HSE06 ΔSCF on r2SCAN geometries run on rutile SnO2 (space group P42/mnm), Rh on Sn's site, charge -1, atom: Sn with 6 O at 2.04 to 2.09 Å, 3.2 Å from the defect (remark: such values missed their lab check, which had only other elements) finished: core-level Sn 3d binding-energy shift (relative to the perfect crystal) = -0.55 eV